compound & system & functional & remark & result \\
\hline
a-InGaZnO4 (cooling rate 270 K/ps) & O atom (bonded to 2 In and 1 Ga; 3.25 Å from the defect) at an O vacancy holding two H (charge +2; as one H on metal and a hydroxyl; the missing O was bonded to 2 In and 2 Zn; nearest metals Zn at 1.7 Å, Zn at 1.9 Å, In at 2.9 Å, In at 3.4 Å and Ga at 3.5 Å) & HSE06 on r²SCAN geometries & such values missed their lab check; a learned potential made the glass; includes a lasting rearrangement of the glass & quadrupole coupling C_Q of ¹⁷O 5.09 MHz \\
decomposition of surface-bound CH3C(CH)OH to surface-bound CH3C(CH)O and hydrogen adatom on Mo(110) & - & r²SCAN+rVV10//rev-vdW-DF2 & the same calculation in rev-vdW-DF2 missed its lab check & activation barrier from the adsorbed reactant 0.51 eV \\